Calculated properties

## hexagonal HfB2 in P6/mmm, No. 191, Al(i) migration
optB86b-vdW on r2SCAN geometries results
remark: not checked against measurements
3D migration barrier: 4.12 eV
relative energy of the true interstitial configuration, referenced to the most stable configuration with the atom on a host site: 3.82 eV
migration barrier for purely interstitial diffusion, without occupying a host lattice site: 0.30 eV

## cubic W in Pm-3n, No. 223, vacancy-assisted Ni migration, W-site substitutional–vacancy pair, vacancy also on the W site
PBEsol on r2SCAN geometries results
remark: not checked against measurements
migration energy in the (001) plane: 2.87 eV
upper bound on the barrier to 3D long-range migration, Em: 2.91 eV
E_saddle,max (solute hops) − E_min (solute–vacancy pair): 2.84 eV
solute–vacancy binding energy (positive = attractive): 0.11 eV

## hexagonal TaN in P-62m, No. 189, vacancy-assisted Si migration, Ta-site substitutional–vacancy pair, vacancy also on the Ta site
RPBE on r2SCAN geometries results
remark: not checked against measurements; activation energies built on it missed their lab check
migration energy along [001]: 3.97 eV
upper bound on the barrier to 3D long-range migration, Em: 4.64 eV
E_saddle,max (solute hops) − E_min (solute–vacancy pair): 3.97 eV

## cubic PtAl2 in Fm-3m, No. 225, vacancy-assisted Ag migration, Al-site substitutional–vacancy pair, vacancy also on the Al site
r²SCAN results
remark: not checked against measurements; activation energies built on it missed their lab check
3D migration barrier: 1.03 eV
E_saddle,max (solute hops) − E_min (solute–vacancy pair): 0.59 eV

## diffusion of the interstitial F in bulk C11b WSi2
GGA-PBEsol results
remark: not checked against measurements
E_mig: 0.30 eV

## tetragonal Ta4N5 in I4/m, No. 87, Mo(i) migration
optB86b-vdW on r2SCAN geometries results
remark: not checked against measurements
3D migration barrier: 5.08 eV
transition-state solution energy of Mo, highest saddle, vs. elemental bulk Mo: 6.83 eV

## diffusion of the interstitial N along the coincidence interface of C54 TiSi2(001) with Ti-terminated TiN(111), surface meshes matched 7:19, azimuthal rotation 4.2°, epitaxial strains in TiN of -3.1% and -3.6%, Miller indices for a < b < c
RPBE results
remark: the same calculation in r2SCAN missed its lab check; an idealized interface; the host has moments that may be an artifact; not relaxed in its magnetic state; the interface was relaxed in a higher electronic state
migration barrier along [110]: 1.73 eV
migration activation energy in-plane, at right angles to [110]: 1.73 eV
minimum migration barrier over directions, relative to the bulk value: 0.91 eV
migration barrier in the easiest direction minus the bulk's, plus the segregation energy: -1.35 eV

## hexagonal Ti2AlC in P6_3/mmc, No. 194, vacancy-assisted Zn migration, Al-site substitutional–vacancy pair, vacancy also on the Al site
PBEsol on r2SCAN geometries results
remark: not checked against measurements; activation energies built on it missed their lab check
migration energy in the (001) plane: 0.88 eV
E_saddle,max (solute hops) − E_min (solute–vacancy pair): 0.58 eV

## hexagonal TaB2 in P6/mmm, No. 191, Zn(i) migration
optB86b-vdW on r2SCAN geometries results
remark: not checked against measurements
3D migration barrier: 3.80 eV
transition-state solution energy of Zn, highest saddle, vs. elemental bulk Zn: 11.15 eV
relative energy of the true interstitial configuration, referenced to the most stable configuration with the atom on a host site: 3.54 eV
migration barrier for purely interstitial diffusion, without occupying a host lattice site: 0.26 eV

## cubic Rh in Fm-3m, No. 225, vacancy-assisted Be migration, Rh-site substitutional–vacancy pair, vacancy also on the Rh site
PBEsol on r2SCAN geometries results
remark: not checked against measurements
3D migration barrier: 1.37 eV
E_saddle,max (solute hops) − E_min (solute–vacancy pair): 0.49 eV
solute–vacancy binding energy (positive = attractive): 0.02 eV

## migration of the complex of substitutional Pd and a vacancy on Ni sites along the Σ3 (111) symmetric tilt grain boundary about [1-10] in CsCl-structured NiAl
r²SCAN results
remark: not checked against measurements; a lower path may exist
migration barrier along [1-10]: 2.66 eV
migration barrier along [11-2]: 2.66 eV
minimum migration barrier over directions, relative to the bulk value: -0.08 eV
migration barrier in the easiest direction minus the bulk's, plus the segregation energy: -0.51 eV

## NiSi2 in Fm-3m, Be migration by the interstitial mechanism
optB86b-vdW on r2SCAN geometries results
remark: not checked against measurements
3D migration barrier: 0.77 eV
transition-state solution energy of Be, highest saddle, vs. elemental bulk Be: 3.17 eV

## HfC in Fm-3m, Na migration by the interstitial mechanism
PBEsol on r2SCAN geometries results
remark: not checked against measurements
3D migration barrier: 1.19 eV
transition-state solution energy of Na, highest saddle, vs. elemental bulk Na: 10.17 eV

## migration of the complex of substitutional S and a vacancy on Al sites along the Σ3 (112) symmetric tilt grain boundary about [1-10] in CsCl-structured IrAl
GGA-PBEsol results
remark: not checked against measurements
migration barrier along [1-10]: 2.91 eV
migration barrier along [11-1]: 3.65 eV
minimum migration barrier over directions, relative to the bulk value: 0.78 eV
migration barrier in the easiest direction minus the bulk's, plus the segregation energy: -0.08 eV

## zircon-type ZrSiO4, Ga(i) migration, path: the lowest for long-range travel along one line, charge +3
r²SCAN results
remark: not checked against measurements
E_mig: 0.29 eV
ΔVm (> 0 if the migration barrier rises under compression): 1.8 Å3
slope of migration energy vs. tensile biaxial strain in the (001) plane: -55 meV/%
dE_m/dε (uniaxial stress ∥ [100], tensile ε > 0): -26 meV/%

## MgO, Ni(i) migration, path: the lowest for long-range travel, charge +2
HSE results
remark: not checked against measurements
E_mig: 0.29 eV

## diffusion of the interstitial Al along the Σ5 (310)[001] symmetric tilt grain boundary in rock-salt TiN
r²SCAN results
remark: not checked against measurements
migration barrier along [001]: 3.56 eV
migration barrier along [1-30]: 3.49 eV
minimum migration barrier over directions, relative to the bulk value: 1.59 eV
migration barrier in the easiest direction minus the bulk's, plus the segregation energy: -5.02 eV

## orthorhombic Mo2C in Pbcn, No. 60, Nb(i) migration, a < c < b
r²SCAN results
remark: not checked against measurements
migration energy along [20-1]: 1.50 eV
3D migration barrier: 1.58 eV
transition-state solution energy of Nb, highest saddle, vs. elemental bulk Nb: 6.51 eV
relative energy of the true interstitial configuration, referenced to the most stable configuration with the atom on a host site: 0.67 eV
migration barrier for purely interstitial diffusion, without occupying a host lattice site: 0.91 eV

## TiSi2 in Cmcm, Co migration by the vacancy mechanism, on Si's site, paired with a vacancy of Si, axes a < c < b
optB86b-vdW on r2SCAN geometries results
remark: not checked against measurements; activation energies built on it missed their lab check
migration energy in the (010) plane: 1.16 eV
upper bound on the barrier to 3D long-range migration, Em: 2.39 eV
E_saddle,max (solute hops) − E_min (solute–vacancy pair): 1.16 eV

## diffusion of the pair of substitutional P and a vacancy on Ru sites along the Σ7 (321)[-111] symmetric tilt grain boundary in CsCl-type RuAl
r²SCAN results
remark: not checked against measurements; the defect's lowest form includes an antisite, and might come apart; a path might leave an antisite behind
migration barrier along [-111]: 2.99 eV
migration barrier along [1-45]: 2.99 eV
minimum migration barrier over directions, relative to the bulk value: 0.53 eV
migration barrier in the easiest direction minus the bulk's, plus the segregation energy: -2.24 eV

## trigonal Nb2N in P-31m, No. 162, vacancy-assisted vanadium migration, Nb-site substitutional–vacancy pair, vacancy also on the Nb site
RPBE on r2SCAN geometries results
remark: not checked against measurements; activation energies built on it missed their lab check
migration energy in the (001) plane: 2.88 eV
upper bound on the barrier to 3D long-range migration, Em: 3.33 eV
E_saddle,max (solute hops) − E_min (solute–vacancy pair): 2.67 eV

## Si2N2O in Cmc21, Sb migration by the interstitial mechanism, path: the lowest for long-range travel along one line, charge -1
r²SCAN results
remark: not checked against measurements
E_mig: 0.84 eV

## cubic ZrC in Fm-3m, No. 225, Ta(i) migration
PBEsol on r2SCAN geometries results
remark: not checked against measurements
3D migration barrier: 1.59 eV
transition-state solution energy of Ta, highest saddle, vs. elemental bulk Ta: 10.24 eV

## migration of the complex of substitutional Ru and a vacancy on Al sites along the Σ3 (112) symmetric tilt grain boundary about [1-10] in CsCl-structured RhAl
GGA-PBEsol results
remark: not checked against measurements; the defect's lowest form includes an antisite, and might come apart; a path might leave an antisite behind; not relaxed in its magnetic state
migration barrier along [11-1]: 3.08 eV